DFT results

Calculations on Y2Co3RhB4C2 in C222 with RPA@r2SCAN yield an energy of mixing from YRh2B2C and YCo2B2C in the I4/mmm structure of -3.845 meV/atom.

Calculations on tetragonal YCoRhB2C in I-4m2 with RPA@r2SCAN yield an energy of mixing from YRh2B2C and YCo2B2C in the I4/mmm structure of -2.861 meV/atom.